Calculated properties

Within r2SCAN+rVV10 with HSE06 band edges, Br on the Se site (Br$_{\mathrm{Se}}$) in bismuth diselenide in C2/m, monoclinic (site 4i at 0.31 0 0.38) is found to have a (1+/0) thermodynamic transition level above the valence band edge of 0.79 eV and a (1+/0) thermodynamic transition level below the conduction band edge of 0.00 eV.
A P vacancy (V$_{\mathrm{P}}$) in Ca$_8$AsP$_3$I$_4$ in R-3m, rhombohedral was studied in DD-RSH-CAM (remark: further charges may be stable), where its (3+/2+) thermodynamic transition level above the valence band edge equals 0.20 eV, its (3+/2+) thermodynamic transition level below the conduction band edge equals 2.55 eV, its (2+/1+) thermodynamic transition level above the valence band edge equals 1.16 eV and its (2+/1+) thermodynamic transition level below the conduction band edge equals 1.59 eV.
Within HSE, an In vacancy (V$_{\mathrm{In}}$) in AgMg$_2$InSe$_4$ in I-42m, tetragonal (remark: further charges may be stable) is found to have a (2−/3−) thermodynamic transition level above the valence band edge of 1.93 eV and a (2−/3−) thermodynamic transition level below the conduction band edge of 0.28 eV.
Within HSE, a K–Al defect pair (K$_{\mathrm{i}}$–Al$_{\mathrm{Si}}$) in α-quartz silica in P3$_2$21, trigonal (remark: the host may rearrange around Al_Si–K_i(-2); some electrons of Al_Si–K_i(-2) may be the host's own) is found to have a (0/2−) thermodynamic transition level above the valence band edge of 7.21 eV and a (0/2−) thermodynamic transition level below the conduction band edge of 0.57 eV.
Mg on the La site (Mg$_{\mathrm{La}}$) in orthorhombic La$_2$TiO$_5$ (site 4c at 0.1 0.25 0.22) was studied in HSE (remark: further charges may be stable), where its (2+/1+) thermodynamic transition level above the valence band edge equals 0.79 eV, its (2+/1+) thermodynamic transition level below the conduction band edge equals 4.33 eV, its (1+/1−) thermodynamic transition level above the valence band edge equals 1.06 eV and its (1+/1−) thermodynamic transition level below the conduction band edge equals 4.06 eV.
N on the S site (N$_{\mathrm{S}}$) in chalcopyrite silver gallium sulfide was studied in r2SCAN with HSE06 band edges, where its (0/1−) thermodynamic transition level above the valence band edge equals 0.75 eV and its (0/1−) thermodynamic transition level below the conduction band edge equals 1.50 eV.
Within HSE, As on Te's site next to a vacancy of Cd in zinc-blende CdTe in F-43m (remark: As_Te–v_Cd(+3) can rearrange into a lower defect; As_Te–v_Cd(+2) can rearrange into a lower defect; As_Te–v_Cd can rearrange into a lower defect) is found to have a (3+/2+) thermodynamic transition level above the valence band edge of 0.47 eV and a (3+/2+) thermodynamic transition level below the conduction band edge of 1.05 eV.
Measurements on SiC (6H, P63mc) find a defect level above the valence band of 239 meV (for Al, acceptor). Measurements on SiC (phase not stated) find a defect level above the valence band of 0.19 eV (for Al, acceptor). Within r2SCAN with HSE06 band edges, Al on the C site (Al$_{\mathrm{C}}$) in silicon carbide in P3m1, trigonal (site 1c at 2/3 1/3 0.95) (remark: further charges may be stable) is found to have a (0/1−) thermodynamic transition level above the valence band edge of 2.00 eV and a (0/1−) thermodynamic transition level below the conduction band edge of 0.64 eV.
A H vacancy (V$_{\mathrm{H}}$) in C$_8$H$_{12}$Br$_2$O$_4$ in P2$_1$/c, monoclinic was studied in HSE, where its (1+/0) thermodynamic transition level above the valence band edge equals 1.48 eV, its (1+/0) thermodynamic transition level below the conduction band edge equals 4.20 eV, its (0/1−) thermodynamic transition level above the valence band edge equals 3.06 eV and its (0/1−) thermodynamic transition level below the conduction band edge equals 2.63 eV.
Within r2SCAN+rVV10 with HSE06 band edges, the H interstitial (H$_{\mathrm{i}}$) in MgBeSn$_2$As$_4$ in I-4, tetragonal is found to have a (1+/1−) thermodynamic transition level above the valence band edge of 0.87 eV and a (1+/1−) thermodynamic transition level below the conduction band edge of 0.40 eV.
Within r2SCAN with HSE06 band edges, a Si vacancy (V$_{\mathrm{Si}}$) in Ca$_3$In$_2$Si$_3$O$_{12}$ garnet (remark: further charges may be stable) is found to have a (3+/2+) thermodynamic transition level above the valence band edge of 0.53 eV, a (3+/2+) thermodynamic transition level below the conduction band edge of 5.13 eV, a (2+/1+) thermodynamic transition level above the valence band edge of 1.69 eV, a (2+/1+) thermodynamic transition level below the conduction band edge of 3.97 eV, a (1+/0) thermodynamic transition level above the valence band edge of 2.31 eV and a (1+/0) thermodynamic transition level below the conduction band edge of 3.35 eV.
Sm on the W site (Sm$_{\mathrm{W}}$) in W$_3$Te$_2$Se$_4$ in P-6m2, hexagonal (site 2h at 1/3 2/3 0.33) was studied in r2SCAN+rVV10 with HSE06 band edges (remark: further charges may be stable; 4f levels left out), where its (0/1−) thermodynamic transition level above the valence band edge equals 0.12 eV and its (0/1−) thermodynamic transition level below the conduction band edge equals 0.97 eV.